According to r2SCAN+rVV10, NiAl2 in Pnnm (on the lattice of NiSi2) has an electronic DOS in a window of about ±0.4 eV centered on the Fermi energy of 0.457 states/eV per atom. At the optB88-vdW level, NbV2Al3 intermetallic in C2/m, no. 12 shows an electronic DOS in a window of about ±0.4 eV centered on the Fermi energy of 0.707 states/eV per atom. According to HISS, Al3Bi2SbO6 in C2/m, no. 12 has an electronic DOS in a window of about ±0.4 eV centered on the Fermi energy of 0.110 states/eV per atom, a max. Γ phonon freq. (computed cell) of 653.9 cm⁻¹ and an enthalpy of mixing ΔH_mix from the C2/m end members AlBiO2 and AlSbO2 of -0.209 meV atom⁻¹. At the DFT-LDA level, ZrTi2SnS8 in P2/m (-0.75% biaxial strain in the (001) plane) shows an electronic DOS in a window of about ±0.4 eV centered on the Fermi energy of 0.179 states/eV per atom. At the r2SCAN-L level, Ga6N2P2SbAs in P1, no. 1 (with the lattice vectors of Al6N2P2SbAs) shows an electronic DOS in a window of about ±0.4 eV centered on the Fermi energy of 0.051 states/eV per atom. At the vdW-DF2 level, Sr2PdAl3 intermetallic in P-6m2, no. 187 shows an electronic DOS in a window of about ±0.4 eV centered on the Fermi energy of 0.652 states/eV per atom and a max. Γ phonon freq. (computed cell) of 346.9 cm⁻¹. At the GAM level, Rh3Cu6InSn2 intermetallic in C2/m, no. 12 shows an electronic DOS in a window of about ±0.4 eV centered on the Fermi energy of 0.412 states/eV per atom. According to HISS, Pt2RhAuZn2 intermetallic in I4/mmm, no. 139 (remark: doubtful: it relaxed to a cell whose proportions differ from the given one's by over 8%) has an electronic DOS in a window of about ±0.4 eV centered on the Fermi energy of 0.313 states/eV per atom and an enthalpy of mixing ΔH_mix from the P4/mmm end members Pt3AuZn2 and Rh3AuZn2 of 2.676 meV atom⁻¹. According to BEEF-vdW, Y6Pd2Li3Ag intermetallic in I4mm, no. 107 has an electronic DOS in a window of about ±0.4 eV centered on the Fermi energy of 0.944 states/eV per atom and an enthalpy of mixing ΔH_mix from the P4/mmm end members Y3PdAg2 and Y3PdLi2 of -6.826 meV atom⁻¹. According to DFT (PBEsol), Ti5VAl2C4 in P-3m1 has an electronic DOS in a window of about ±0.4 eV centered on the Fermi energy of 0.336 states/eV per atom, an isotropic shear modulus μ (Hill approximation) of 137.4 GPa, an E_Hill of 325.7 GPa, a C11 of 374.9 GPa, a C12 of 78.28 GPa and a C13 of 84.48 GPa. According to HSE12, Y2AgHgGa4Al2 in C222, no. 21 has an electronic DOS in a window of about ±0.4 eV centered on the Fermi energy of 0.205 states/eV per atom, a max. Γ phonon freq. (computed cell) of 302.7 cm⁻¹ and an enthalpy of mixing ΔH_mix from the I-4m2 end members YAgGa2Al and YHgGa2Al of -13.28 meV atom⁻¹. At the DFT (PBEsol) level, CoPt3Si8 in Pm-3m shows an electronic DOS in a window of about ±0.4 eV centered on the Fermi energy of 0.192 states/eV per atom, a max. Γ phonon freq. (computed cell) of 429.5 cm⁻¹ and an enthalpy of mixing ΔH_mix from the Fm-3m end members CoSi2 and PtSi2 of -10.50 meV atom⁻¹. According to WC, SrCaPt2Ga intermetallic in C2, no. 5 has an electronic DOS in a window of about ±0.4 eV centered on the Fermi energy of 0.427 states/eV per atom. At the r2SCAN+D3(BJ)-ATM level, Sc2BN3 in C2/m, no. 12 shows an electronic DOS in a window of about ±0.4 eV centered on the Fermi energy of 0.124 states/eV per atom. At the DFT (PBEsol) level, PdPtZn10 intermetallic in C2/m, no. 12 shows an electronic DOS in a window of about ±0.4 eV centered on the Fermi energy of 0.243 states/eV per atom, a max. Γ phonon freq. (computed cell) of 215.9 cm⁻¹ and an enthalpy of mixing ΔH_mix from the Cmmm end members PdZn5 and PtZn5 of -0.061 meV atom⁻¹. According to r2SCAN+rVV10, Ir5Ni in P4/mmm has an electronic DOS in a window of about ±0.4 eV centered on the Fermi energy of 0.987 states/eV per atom. According to WC, Ir2ZnAl intermetallic in I4/mmm, no. 139 has an electronic DOS in a window of about ±0.4 eV centered on the Fermi energy of 0.324 states/eV per atom. At the AM05 level, TiRu6P4 (titanium ruthenium phosphide) in P-6m2, no. 187 shows an electronic DOS in a window of about ±0.4 eV centered on the Fermi energy of 0.430 states/eV per atom. According to AM05+SOC, CoPt intermetallic in Pmma, no. 51 (remark: not the ground state) has an electronic DOS in a window of about ±0.4 eV centered on the Fermi energy of 1.510 states/eV per atom, a maximum local spin moment of 1.868 Bohr magnetons and a largest orbital moment magnitude on any atom of 0.060 Bohr magnetons. When CoPt (CuAuI type, P4/mmm) is measured, the ordered moment is 1.6 μB (for Co, ordered). At the HSE06 hybrid DFT level, Ca8SnGeP2 in I4/mmm, no. 139 (under an applied pressure of 2 GPa) shows an electronic DOS in a window of about ±0.4 eV centered on the Fermi energy of 0.321 states/eV per atom. According to DFT (PBEsol), TiTa2V3N6 in P3m1 (on the lattice of TiTa2Nb3N6) has an electronic DOS in a window of about ±0.4 eV centered on the Fermi energy of 0.364 states/eV per atom, a spin polarization near the Fermi level of -8.34 % and a maximum local spin moment of 0.390 Bohr magnetons. According to SG4, SrPtGe3 (strontium platinum germanide) in Fmm2, no. 42 has an electronic DOS in a window of about ±0.4 eV centered on the Fermi energy of 0.314 states/eV per atom. At the HSE06 hybrid DFT level, Zr3CuAu5Al3 in Imm2 shows an electronic DOS in a window of about ±0.4 eV centered on the Fermi energy of 0.234 states/eV per atom. At the SOGGA11 level, Ta3GaC2 (tantalum gallium carbide) in P63/mmc, no. 194 shows an electronic DOS in a window of about ±0.4 eV centered on the Fermi energy of 0.250 states/eV per atom. At the rev-vdW-DF2 level, Ag2FeVS4 (silver iron vanadium sulfide) in Amm2, no. 38 (remark: not the ground state) shows an electronic DOS in a window of about ±0.4 eV centered on the Fermi energy of 0.670 states/eV per atom, a spin polarization near the Fermi level of 25.03 % and a maximum local spin moment of 2.827 Bohr magnetons. At the rev-vdW-DF2 level, AuIn2 in Fm-3m shows an electronic DOS in a window of about ±0.4 eV centered on the Fermi energy of 0.346 states/eV per atom. According to HSE06 hybrid DFT, Zn3Pt6CoNi2 intermetallic in C2/m, no. 12 has an electronic DOS in a window of about ±0.4 eV centered on the Fermi energy of 0.257 states/eV per atom, a spin polarization near the Fermi level of -15.56 % and a maximum local spin moment of 2.576 Bohr magnetons. According to DFT-LDA, Fe2Sb (iron antimonide) in P4/nmm, no. 129 has an electronic DOS in a window of about ±0.4 eV centered on the Fermi energy of 0.978 states/eV per atom, a spin polarization near the Fermi level of -27.89 % and a maximum local spin moment of 2.433 Bohr magnetons. According to WC, PdPtAgGa intermetallic in I4/mmm, no. 139 has an electronic DOS in a window of about ±0.4 eV centered on the Fermi energy of 0.274 states/eV per atom. At the DFT-LDA level, Ag3Cu5 intermetallic in Cmmm, no. 65 shows an electronic DOS in a window of about ±0.4 eV centered on the Fermi energy of 0.295 states/eV per atom. At the rVV10 level, Nb4S3Se5 in P3m1, no. 156 (+2.4% axial strain along [1-100] at fixed cross-section) shows an electronic DOS in a window of about ±0.4 eV centered on the Fermi energy of 0.754 states/eV per atom, an E_strained − E_unstrained of 5.630 meV atom⁻¹ and a uniaxial stress (+ tensile, − compressive) of 3.210 GPa. According to SG4, Ti4ZrV3C4 (titanium zirconium vanadium carbide) in R3m, no. 160 has an electronic DOS in a window of about ±0.4 eV centered on the Fermi energy of 0.785 states/eV per atom.